First-principles data

CrMo2S4 in C2/c was studied in DFT (r2SCAN), where its net spin moment equals 0.57 Bohr magnetons per atom.
Within DFT (r2SCAN), Sr5Mg3 in P63/mcm is found to have a net spin moment of 0.00 Bohr magnetons per atom.
Sc2Fe2C3 in C2/m was studied in DFT (r2SCAN), where its net spin moment equals 0.00 Bohr magnetons per atom.
Sr2FeScO5 in Cmc21 was studied in r²SCAN+U, where its net spin moment equals 0.00 Bohr magnetons per atom.
Within r²SCAN+U, MnInGaO4 in Imma is found to have a net spin moment of 0.00 Bohr magnetons per atom.
RbVI3 in P63cm was studied in r²SCAN+U+rVV10, where its net spin moment equals 0.00 Bohr magnetons per atom.
Within r²SCAN+U, CaCuSi4O10 in P4/ncc is found to have a net spin moment of 0.06 Bohr magnetons per atom.
Within DFT (r2SCAN), RhPd9Cu2 in P4/mmm is found to have a net spin moment of 0.32 Bohr magnetons per atom.
Rb3U2PuS6 in C2/m was studied in r²SCAN+rVV10, where its net spin moment equals 0.92 Bohr magnetons per atom.
ZnPtRh2O6 in Cmmm was studied in DFT (r2SCAN), where its net spin moment equals 0.16 Bohr magnetons per atom.
Sc3FeB7 in Cmcm was studied in DFT (r2SCAN), where its net spin moment equals 0.03 Bohr magnetons per atom.
Within DFT (r2SCAN), Ti6CoAs2 in P-62m is found to have a net spin moment of 0.00 Bohr magnetons per atom.